DFT results

At the rev-vdW-DF2 level, an ordered monolayer of the amine C4H11N (R-NH2 → RNH2*, R = butyl) on pristine Au(111) (3.92 molecules per nm², 2 per cell) (remark: not checked against measurements; without the herringbone reconstruction) shows a work function of the bare surface of 5.49 eV.

According to r2SCAN+rVV10 on rev-vdW-DF2 geometries, an ordered monolayer of the thiol C10H5F17S (R-SH → RS* + ½ H2, R = 1H,1H,2H,2H-perfluorodecyl) on bare Cu(110) (3.72 molecules per nm², 2 per cell) (remark: not checked against measurements) has a work function of the bare surface of 4.56 eV.

At the r2SCAN+rVV10 on rev-vdW-DF2 geometries level, an ordered monolayer of C6H6O (R-OH → RO* + ½ H2, R = phenyl) on pristine Ir(111) (5.24 molecules per nm², 2 per cell) (remark: not checked against measurements) shows a work function of the bare surface of 5.64 eV.

According to rev-vdW-DF2, an ordered monolayer of the alcohol C12H26O (R-OH → RO* + ½ H2, R = dodecyl) on pristine Al(111) (4.15 molecules per nm², 2 per cell) (remark: not checked against measurements) has a work function of the bare surface of 4.23 eV.